First-principles data

SiO2(101) (α-cristobalite, single SiOH: 4.9 nm⁻²), C atom (in C6H15O6Si; bonded to 3 H and C; one of 3 alike) of the adsorbed product of the step O-Si(OEt)3* + O3 → O-Si(OEt)2(OCHMe-OOOH)* (earlier: Si(OEt)4 binds at O-H and loses OEt as EtOH), surface concentration Γ = 0.61 nm⁻² by r²SCAN ΔSCF on r²SCAN+rVV10 geometries (remark: its lab check passed, but had no case like this; the product may have lower forms) -> EB(C 1s) (adsorbate-free surface E_vac = 0, calibrated to one experimental line) 290.74 eV
bare cubic TaN(100), distorted, C atom (bonded to 2 H, C and Ga, and to Ta of the surface) of intact adsorbed GaEt3, coverage 0.65 per nm² by RPBE ΔSCF on r²SCAN+rVV10 geometries (remark: its lab check passed, but had no case like this; the thin slab distorts; the surface is metastable, as it has a lower form; the slab is probably too thin, so it may be 0.4 eV off) -> C 1s core-level binding energy relative to EF (calibrated against one experimental peak) 284.58 eV
clean AlN(10-10), C atom (in C4H10AlO; bonded to 3 H and Al) of reacted AlMe2(OiPr) (split into C4H10AlO (on Al and N) and CH3 (on Al)), surface concentration Γ = 0.59 nm⁻² by r²SCAN ΔSCF on r²SCAN+rVV10 geometries (remark: its lab check passed, but had no case like this; other products may be lower) -> EB(C 1s) (adsorbate-free surface E_vac = 0, calibrated to one experimental line) 288.70 eV
bare TiN(100), C atom (bonded to O and Ru, and to Ti of the surface; one of 2 alike) of intact adsorbed RuCpEt(CO)2, coverage 0.86 per nm² by RPBE ΔSCF on r²SCAN+rVV10 geometries (remark: its lab check passed, but had no case like this) -> C 1s core-level binding energy relative to EF (calibrated against one experimental peak) 285.30 eV
clean m-HfO2(001), C atom (bonded to 3 H and C; 2.1 Å above the adsorbate-free surface's top heavy atom; one of 2 alike) of intact adsorbed AlEt3, surface concentration Γ = 0.95 nm⁻² by PBEsol ΔSCF on r²SCAN+rVV10 geometries (remark: its lab check passed, but had no case like this; the surface is metastable, as it has a lower form; at best metastable, as a reacted form is lower) -> EB(C 1s) (adsorbate-free surface E_vac = 0, calibrated to one experimental line) 289.74 eV
TiSi2(001) (Strukturbericht C54, clean surface), C atom (bonded to O and Co, and to 2 Si and Ti of the surface; one of 4 alike) of intact adsorbed dicobalt hexacarbonyl tert-butylacetylene, surface concentration Γ = 0.64 nm⁻² by r²SCAN ΔSCF on r²SCAN+rVV10 geometries (remark: its lab check passed, but had no case like this; the thin slab distorts; the surface is metastable, as it has a lower form; partly dissociated, with a bond stretched by over 18%) -> C 1s core-level binding energy relative to EF (calibrated against one experimental peak) 284.52 eV
bare monoclinic ZrO2(-111), C atom (in C2H5; bonded to 2 H and C, and to Zr of the surface; C-C 1.52 Å, C-surface Zr 2.27 Å) of the adsorbed product of the step ZnEt* → Zn* + Et* (earlier: ZnEt2 dissociates at its bond to Et), coverage 0.75 per nm² by HSE06 ΔSCF on r²SCAN+rVV10 geometries (remark: its lab check passed, but had no case like this; the product may have lower forms) -> EB(C 1s) (adsorbate-free surface E_vac = 0, calibrated to one experimental line) 287.62 eV
hydroxylated hexagonal La2O3(0001) with a surface OH concentration of 10.0 × 10¹⁴ cm⁻², C atom (in CHO2; bonded to H and 2 O) of the adsorbed product of the step OH* + HCOOH → O2CH* + H2O, surface concentration Γ = 0.83 nm⁻² by HSE06 ΔSCF on r²SCAN+rVV10 geometries (remark: its lab check passed, but had no case like this; one of several forms of this termination; the surface is metastable, as it has a lower form; the product may have lower forms; a little less sure, as it converged slowly) -> EB(C 1s) (adsorbate-free surface E_vac = 0, calibrated to one experimental line) 292.84 eV
bare Mo(110), C atom (bonded to 3 H and N; one of 2 alike) of intact adsorbed SiH3(NMe2), coverage 0.89 per nm² by r²SCAN ΔSCF on r²SCAN+rVV10 geometries (remark: its lab check passed, but had no case like this; at best metastable, as a reacted form is lower) -> C 1s core-level binding energy relative to EF (calibrated against one experimental peak) 285.51 eV
clean GaN(10-10), C atom (bonded to 3 H and In; C-In 2.17 Å) of intact adsorbed InMe3, surface concentration Γ = 1.01 nm⁻² by PBEsol ΔSCF on r²SCAN+rVV10 geometries (remark: its lab check passed, but had no case like this; at best metastable, as a reacted form is lower) -> EB(C 1s) (adsorbate-free surface E_vac = 0, calibrated to one experimental line) 288.36 eV
bare α-Al2O3(0001), C atom (bonded to 3 H and N; one of 4 alike) of intact adsorbed SiH2(NMe2)2, coverage 0.73 per nm² by PBEsol ΔSCF on r²SCAN+rVV10 geometries (remark: its lab check passed, but had no case like this; partly dissociated, with a bond stretched by over 18%; a bond of the surface opens) -> EB(C 1s) (adsorbate-free surface E_vac = 0, calibrated to one experimental line) 290.71 eV
clean Co(0001) surface, C atom (in C5MoO5; bonded to O and Mo; one of 3 alike) of the adsorbed product of the step Mo(CO)6 → Mo(CO)5* + CO*, surface concentration Γ = 1.19 nm⁻² by r²SCAN ΔSCF on r²SCAN+rVV10 geometries (remark: its lab check passed, but had no case like this; the product may have lower forms) -> C 1s core-level binding energy relative to EF (calibrated against one experimental peak) 285.82 eV
hydroxylated bixbyite Y2O3(111) surface with 3.1 bridging OH groups per nm², C atom (in C2H6Al; bonded to 3 H and Al; C-Al 1.99 Å) of the adsorbed product of the step O-H* + AlMe3 → O-AlMe2* + CH4, surface concentration Γ = 0.52 nm⁻² by HSE06 ΔSCF on r²SCAN+rVV10 geometries (remark: its lab check passed, but had no case like this; the product may have lower forms) -> EB(C 1s) (adsorbate-free surface E_vac = 0, calibrated to one experimental line) 287.51 eV
clean Cu(100) surface, C atom (bonded to O and 2 C, and to Cu of the surface; C-O 1.32 Å, C-C 1.39 to 1.52 Å, C-surface Cu 2.28 Å) of intact adsorbed hexafluoroacetylacetone (enol), surface concentration Γ = 0.99 nm⁻² by RPBE ΔSCF on r²SCAN+rVV10 geometries (remark: its lab check passed, but had no case like this) -> C 1s core-level binding energy relative to EF (calibrated against one experimental peak) 285.65 eV
bare Pt(111), C atom (bonded to 2 H and C, and to Pt of the surface; one of 2 alike) of intact adsorbed C2H4, coverage 0.94 per nm² by PBEsol ΔSCF on r²SCAN+rVV10 geometries -> C 1s core-level binding energy relative to EF (calibrated against one experimental peak) 283.40 eV
Si0.5Ge0.5(100)-(2×1):H with one H per dimer atom, C atom (in C2H2; bonded to H and C, and to Si of the surface) of reacted C2H2 (inserted into a surface Ge-Si bond), surface concentration Γ = 0.82 nm⁻² by HSE06 ΔSCF on r²SCAN+rVV10 geometries (remark: one random arrangement of the alloy; other products may be lower; less sure, as electrons probably drifted into a level that the hole pulls down) -> EB(C 1s) (adsorbate-free surface E_vac = 0, calibrated to one experimental line) 288.45 eV
bare Ge(100), with buckled dimers (p(2×2)), C atom (in C6H18N3Zr; bonded to 3 H and N; C-N 1.47 Å) of the adsorbed product of the step Zr(NMe2)4 → Zr(NMe2)3* + NMe2*, coverage 0.78 per nm² by HSE06 ΔSCF on r²SCAN+rVV10 geometries (remark: its lab check passed, but had no case like this; the product may have lower forms) -> EB(C 1s) (adsorbate-free surface E_vac = 0, calibrated to one experimental line) 290.92 eV
H/Ru(0001) (1 ML, fcc hollow), C atom (bonded to 2 H, O and C; one of 3 alike) of intact adsorbed (3-aminopropyl)triethoxysilane, surface concentration Γ = 0.63 nm⁻² by r²SCAN ΔSCF on r²SCAN+rVV10 geometries (remark: its lab check passed, but had no case like this; at best metastable, as a reacted form is lower) -> C 1s core-level binding energy relative to EF (calibrated against one experimental peak) 286.35 eV
Si(110):H with a single H on every topmost Si atom, C atom (in C5H3F6O2; bonded to H and 2 C) of reacted hexafluoroacetylacetone (enol) (turned into C5H3F6O2 (with H from the slab, on Si)), surface concentration Γ = 0.80 nm⁻² by r²SCAN ΔSCF on r²SCAN+rVV10 geometries (remark: its lab check passed, but had no case like this; other products may be lower) -> EB(C 1s) (adsorbate-free surface E_vac = 0, calibrated to one experimental line) 289.61 eV
clean Al(111) surface, C atom (in C4F4; bonded to F and 2 C; C-F 1.34 Å, C-C 1.35 to 1.48 Å) of reacted hexafluorobutadiene (split into 2 × F (on Al) and C4F4 (on Al)), surface concentration Γ = 0.91 nm⁻² by PBEsol ΔSCF on r²SCAN+rVV10 geometries (remark: its lab check passed, but had no case like this; other products may be lower) -> C 1s core-level binding energy relative to EF (calibrated against one experimental peak) 285.45 eV
hydroxyl-covered anatase TiO2(001) with a terminal OH density of 4.7 × 10¹⁴ cm⁻², C atom (bonded to 3 H and Al; one of 2 alike) of intact adsorbed AlMe2Cl, surface concentration Γ = 0.78 nm⁻² by HSE06 ΔSCF on r²SCAN+rVV10 geometries (remark: its lab check passed, but had no case like this; the real surface's full reconstruction is left out; at best metastable, as a reacted form is lower) -> EB(C 1s) (adsorbate-free surface E_vac = 0, calibrated to one experimental line) 288.39 eV
clean W(110) surface, C atom (bonded to H, 2 C and Ru; one of 4 alike) of intact adsorbed Ru(EtCp)2, surface concentration Γ = 0.88 nm⁻² by RPBE ΔSCF on r²SCAN+rVV10 geometries (remark: its lab check passed, but had no case like this; partly dissociated, with a bond stretched by over 18%; a charge-transfer final state, so the main line may lie higher) -> C 1s core-level binding energy relative to EF (calibrated against one experimental peak) 284.59 eV
bare β-Si3N4(10-10), C atom (bonded to 3 H and Si; C-Si 1.87 Å) of intact adsorbed SiMe3(NMe2), coverage 0.76 per nm² by PBEsol ΔSCF on r²SCAN+rVV10 geometries (remark: its lab check passed, but had no case like this; a bond of the surface opens) -> EB(C 1s) (adsorbate-free surface E_vac = 0, calibrated to one experimental line) 290.86 eV
hydroxylated (0001) surface of wurtzite ZnO with 5.6 bridging OH groups per nm², C atom (in C3H9Sn; bonded to 3 H and Sn; one of 3 alike) of the adsorbed product of the step O-H* + SnMe4 → O-SnMe3* + CH4, surface concentration Γ = 0.92 nm⁻² by HSE06 ΔSCF on r²SCAN+rVV10 geometries (remark: its lab check passed, but had no case like this; the slab has an unscreened polarization field; the slab's own field lowers the top's lines by roughly 0.2 eV against the substrate's; the product may have lower forms) -> EB(C 1s) (adsorbate-free surface E_vac = 0, calibrated to one experimental line) 288.42 eV
amorphous InGaZnO4 with 6.9 OH groups/nm², C atom (in C6H16N2Zr; bonded to 3 H and N; one of 2 alike) of the adsorbed product of the step O-H* + O-Zr(NEtMe)3* → (O)2Zr(NEtMe)2* + HNEtMe (earlier: Zr(NEtMe)4 binds at O-H and loses NEtMe as HNEtMe), surface concentration Γ = 0.86 nm⁻² by r²SCAN ΔSCF on r²SCAN+rVV10 geometries (remark: its lab check passed, but had no case like this; one small patch, and a learned potential made the glass; the surface is metastable, as it has a lower form; the product may have lower forms) -> EB(C 1s) (adsorbate-free surface E_vac = 0, calibrated to one experimental line) 290.18 eV
clean Cu2O(111), C atom (bonded to H and 2 C; one of 3 alike) of intact adsorbed pyridine, surface concentration Γ = 0.81 nm⁻² by r²SCAN ΔSCF on r²SCAN+rVV10 geometries (remark: its lab check passed, but had no case like this; another termination may be more stable; the surface is metastable, as it has a lower form; includes a rearrangement of the slab; less sure, as electrons probably drifted into a level that the hole pulls down) -> EB(C 1s) (adsorbate-free surface E_vac = 0, calibrated to one experimental line) 290.80 eV
hydroxylated bixbyite In2O3(111) surface with 3.4 bridging OH groups per nm², C atom (in C5H7O2; bonded to 3 H and C; one of 2 alike) of reacted acetylacetone (enol) (split into C5H7O2 (on In) and H (on O)), surface concentration Γ = 0.56 nm⁻² by HSE06 ΔSCF on r²SCAN+rVV10 geometries (remark: other products may be lower) -> EB(C 1s) (adsorbate-free surface E_vac = 0, calibrated to one experimental line) 289.45 eV